DFT results

PBEsol gives AgYCaTe<sub>3</sub> (Cmcm) (remark: doubtful) a static relative permittivity of 21.5.